DFT results

Crystal & Space group & System & Functional & Remark & Energy of formation [eV] \\
\hline
In$_{4}$Se$_{3}$S & P$\bar{3}$m1, No. 164 & neutral V$_\text{Se}$ defect (site 1 of 3), 48-atom host supercell, chemical potentials taken from the elemental phases & HSE06+D3(BJ) & doubtful: it includes the strain energy of another functional's geometry & 2.80 \\
Ag$_{6}$ZnGa & P4/mmm, No. 123 & neutral H$_\text{i}$ defect, 32-atom host supercell, chemical potentials taken from the elemental phases & PET-MAD-S 1.6 (machine-learned potential) & - & 0.70 \\
Sc$_{2}$PdGa$_{3}$ & P6$_{3}$/mmc, No. 194 & neutral V$_\text{Sc}$ defect, 36-atom host supercell, chemical potentials taken from the elemental phases & PET-OMAD-S (machine-learned potential) & - & 1.93 \\
Hf$_{3}$TaC$_{2}$N$_{2}$ & Cmmm, No. 65 & neutral V$_\text{Hf}$ defect (next to 2 C and 4 N), 32-atom host supercell, chemical potentials taken from the elemental phases & r2SCAN & - & 3.06 \\
germanium oxide & I$\bar{4}$2d, No. 122 & neutral V$_\text{O}$ defect, in the germanium-rich limit, using a cell of 24 atoms & PBEsol & - & 0.46 \\
Cd4ZnTe5 & I-4 & neutral Zn-on-Cd antisite, 30-atom cell, from the pure elements & MACE-MPA-0 (machine-learned potential) & - & 0.05 \\
NaTaN$_{2}$ & I$\bar{4}$2d, No. 122 & neutral V$_\text{Na}$ defect, 32-atom host supercell, chemical potentials taken from the elemental phases & PBEsol & - & 3.47 \\
HgZn$_{4}$S$_{3}$Te$_{2}$ & Cm, No. 8 & neutral Te$_\text{i}$ defect, 30-atom host supercell, chemical potentials taken from the elemental phases & SevenNet-0 (machine-learned potential) & - & 1.99 \\
barium cobaltate & R$\bar{3}$m, No. 166 & neutral V$_\text{Ba}$ defect (19-fold site), 30-atom host supercell, chemical potentials taken from the elemental phases & r2SCAN & - & 8.35 \\
Pb$_{5}$SnS$_{6}$ & C2/m, No. 12 & neutral V$_\text{Pb}$ defect (site 3 of 3), 36-atom host supercell, chemical potentials taken from the elemental phases & HSE06 & doubtful: it includes the strain energy of another functional's geometry & 1.90 \\
Ga$_{6}$PAs$_{5}$ & P31m, No. 157 & neutral V$_\text{As}$ defect (site 1 of 2), 36-atom host supercell, chemical potentials taken from the elemental phases & PBEsol+D3(BJ) & doubtful: it includes the strain energy of another functional's geometry & 3.04 \\
InAl$_{5}$P$_{2}$As$_{4}$ & Pm, No. 6 & neutral V$_\text{As}$ defect (site 2 of 4), 24-atom host supercell, chemical potentials taken from the elemental phases & PBEsol & - & 2.50 \\
Ge$_{2}$Si$_{5}$ & Cm, No. 8 & neutral V$_\text{Ge}$ defect (site 2 of 4), in the silicon-rich limit, using a cell of 42 atoms & PET-MAD-S 1.6 (machine-learned potential) & - & 3.22 \\
ZrPdAs & P63/mmc & neutral Zr vacancy (site 2 of 2), 36-atom cell, from the pure elements & PBEsol & doubtful & 2.80 \\
PbAl$_{2}$TiO$_{6}$ & C2/c, No. 15 & neutral V$_\text{Ti}$ defect, 40-atom host supercell, chemical potentials taken from the elemental phases & r2SCAN+rVV10 & - & 12.40 \\
La$_{2}$Pd$_{4}$Ge$_{3}$Si & P$\bar{4}$m2, No. 115 & neutral V$_\text{Ge}$ defect (5-fold site), 30-atom host supercell, chemical potentials taken from the elemental phases & r2SCAN & - & 2.43 \\